crystal & system & functional & remark & Cl-Si bond length within the adsorbate [Å] & Si-H bond length within the adsorbate [Å] \\
\hline
SiH₂Cl₂ adsorbed on Si-terminated CoSi₂(111) precovered with 9.0 Cl per nm² & 1.12 nm² cell & rev-vdW-DF2 & the surface itself rearranges; may include a further rebuilding of the surface & 2.06 & 1.48 \\